Computed values

Cu$_3$CsO$_2$ (P-3m1, no. 164) / r²SCAN / mass per unit volume: 4.68 g cm⁻³ / formation energy ΔE$_{cp}$ relative to the most competing phases: -15 meV per atom / E$_{coh}$: 3.83 eV atom⁻¹
ordered RbMg$_{0.5}$Zn$_{0.5}$P (Pmmn, no. 59) / GGA-PBE / mass per unit volume: 3.10 g cm⁻³ / formation energy ΔE$_{cp}$ relative to the most competing phases: 81 meV per atom / E$_{coh}$: 2.31 eV atom⁻¹
BC3 (R-3m) / rev-vdW-DF2 / mass per unit volume: 1.93 g cm⁻³ / electronic density of states at the Fermi level N(E$_F$): 0.06 per eV per atom
KIF4 (I4/mcm) / r²SCAN+rVV10 / mass per unit volume: 3.64 g cm⁻³ / formation energy ΔE$_{cp}$ relative to the most competing phases: 10 meV per atom / E$_{coh}$: 3.07 eV atom⁻¹
CuCrO(AsO4) (C2/c) / r²SCAN+U / mass per unit volume: 5.02 g cm⁻³ / formation energy ΔE$_{cp}$ relative to the most competing phases: 20 meV per atom
CdLa$_3$ (Pm-3m, no. 221), no spin / r²SCAN / mass per unit volume: 6.75 g cm⁻³ / E$_{coh}$: 3.37 eV atom⁻¹ / electronic density of states at the Fermi level N(E$_F$): 1.172 per eV per atom
AlGdCaO$_4$ (I4mm, no. 107) / r²SCAN / mass per unit volume: 6.02 g cm⁻³ / formation energy ΔE$_{cp}$ relative to the most competing phases: 5 meV per atom / E$_{coh}$: 6.48 eV atom⁻¹
CoCs$_2$O$_3$ (C2/m, no. 12) / r²SCAN / mass per unit volume: 4.72 g cm⁻³ / formation energy ΔE$_{cp}$ relative to the most competing phases: 33 meV per atom / E$_{coh}$: 3.87 eV atom⁻¹
Mn$_2$BaSiP (P4/mmm, no. 123) / r²SCAN / mass per unit volume: 4.82 g cm⁻³ / formation energy ΔE$_{cp}$ relative to the most competing phases: 77 meV per atom / E$_{coh}$: 3.99 eV atom⁻¹ / electronic density of states at the Fermi level N(E$_F$): 0.27 per eV per atom
Hg3O2Cl2 (P21/c) / r²SCAN+D4 / mass per unit volume: 8.53 g cm⁻³ / formation energy ΔE$_{cp}$ relative to the most competing phases: 6 meV per atom; vs expt.: density = 8.53 g/cm³ (monoclinic, black form)
IrUSi (Pnma, no. 62) / r²SCAN / mass per unit volume: 14.00 g cm⁻³ / E$_{coh}$: 6.59 eV atom⁻¹ / electronic density of states at the Fermi level N(E$_F$): 0.69 per eV per atom
Pb$_2$Hg$_2$Pd (P4/mnc, no. 128), no spin / r²SCAN / mass per unit volume: 11.98 g cm⁻³ / E$_{coh}$: 2.23 eV atom⁻¹ / electronic density of states at the Fermi level N(E$_F$): 0.31 per eV per atom
Fe$_4$Na$_6$O$_9$ (C2, no. 5) / r²SCAN / mass per unit volume: 3.40 g cm⁻³ / formation energy ΔE$_{cp}$ relative to the most competing phases: 110 meV per atom / E$_{coh}$: 4.30 eV atom⁻¹
RbCdBi (P63/mmc) / r²SCAN / mass per unit volume: 5.62 g cm⁻³ / formation energy ΔE$_{cp}$ relative to the most competing phases: -79 meV per atom / E$_{coh}$: 1.79 eV atom⁻¹
LaMnGa (Amm2) / GGA-PBE / mass per unit volume: 6.44 g cm⁻³ / formation energy ΔE$_{cp}$ relative to the most competing phases: 178 meV per atom / E$_{coh}$: 3.81 eV atom⁻¹ / electronic density of states at the Fermi level N(E$_F$): 0.73 per eV per atom
FeKRb$_2$F$_5$ (P-42$_1$m, no. 113) / r²SCAN+U / mass per unit volume: 3.65 g cm⁻³ / formation energy ΔE$_{cp}$ relative to the most competing phases: 20 meV per atom